DFT results

We ran r2SCAN on Cu5 Gd1 In1(0001) surface (R3̄m) and found that its vacuum work function is 3.3 eV.
When SrHg2In (Fm-3m) is calculated with r2SCAN+rVV10, the E_form is -0.5 eV atom⁻¹.
We ran r2SCAN+rVV10 on Bi12 Hg2 Pd4 Pt11 Te2 (R3̄m) and found that its E_form is -0.2 eV atom⁻¹.
We ran HSE06 on UO₂Cl₂·H₂O (P2₁/m) and found that its calculated band gap Eg is 4.2 eV.